Calculated properties

In experiments on unstrained InP (F-43m), the hole mass is 0.64 m_e (weighted average). Calculations on cubic indium phosphide [F-43m] (biaxially strained by +1.2% in the (001) plane) with LDA (remark: doubtful: the gap is so narrow that the bands may be inverted) yield a hole effective mass mh* harmonically averaged over directions of 0.063 m_e.
Calculations on HfZr2VS8 [P3m1] with rev-vdW-DF2 yield a highest spin magnetic moment among all atomic sites of 1.150 μB.